Formula	Symmetry	Case	Method	Result
AsIn2N	Pmc2_1, no. 26	neutral vacant In site (site 1 of 2), 32-atom cell	HSE12s	DOS near E_F (about ±0.4 eV) 0.231 states/eV per atom
Al8Fe4Lu	I4/mmm, no. 139	neutral vacant Fe site, 26-atom cell	HSE06	DOS near E_F (about ±0.4 eV) 0.308 states/eV per atom; spin polarization near the Fermi level -25.33 %; total spin magnetic moment of the cell 15.81 Bohr magnetons; maximum site-projected spin moment 2.668 Bohr magnetons